[r²SCAN] Se4SnZr, gallium on the tin site in a sheet, 16.7% Ga substitution (remark: doubtful: the result may have an error that comes from the set-up or the analysis): mean distance from the doped site to its 6 nearest neighbours = 2.717 Å
[rev-vdW-DF2] NbSe2 (P63/mmc), sodium on the niobium site (site 2 of 2), 1/12 substitution: mean distance from the doped site to its 6 nearest neighbours = 3.043 Å, change in volume per atom = 4.882 %
[r²SCAN] Cs5HBr4 (Fmmm), S substituting for Br (site 2 of 2), 1 in 12 (remark: doubtful: the cells may differ in a second way, such as a distortion that only some of them made, so their differences needn't come from the stated change): mean distance from the doped site to its 6 nearest neighbours = 3.540 Å
[r²SCAN] CuSbF6 (Fm-3m), Nb substituting for Sb, 1 in 4: mean distance from the doped site to its 6 nearest neighbours = 1.921 Å
[GGA-PBEsol] Cr2Mo3N8W3 (P3m1), antimony on the molybdenum site (site 3 of 3), 11.1% Sb substitution (remark: doubtful: a label or description may not fit the structure that was computed): mean distance from the doped site to its 6 nearest neighbours = 2.722 Å
[r²SCAN] AgBi2Pt (P-3m1), silicon on the bismuth site, 1/18 substitution: mean distance from the doped site to its 6 nearest neighbours = 2.563 Å, change in volume per atom = -1.863 %
[r²SCAN] NiC4N6 (P42/mnm), Sb substituting for Ni, 1 in 4 (remark: doubtful: the cells may differ in a second way, such as a distortion that only some of them made, so their differences needn't come from the stated change): mean distance from the doped site to its 6 nearest neighbours = 2.385 Å, change in volume per atom = 0.220 %
[GGA-PBEsol] CrMo2N4W (P3m1), tin on the chromium site (site 1 of 2), 25% Sn substitution (remark: doubtful: the result may have an error that comes from the set-up or the analysis): mean distance from the doped site to its 6 nearest neighbours = 2.645 Å